Simulation summary

crystal  theory  Hirshfeld charge on the Ru in the first reactant [e]  Br-H distance (reacting bond in the second reactant) [Å]  Br-H Mayer bond order (reacting bond in the second reactant)  Hirshfeld charge on the Br in the second reactant [e]
gas-phase oxidative addition Ru(C2H5)Cp(CO) + HBr → RuH(C2H5)CpBr(CO)  ωB97X-D3(BJ)  0.29  1.42  0.99  -0.10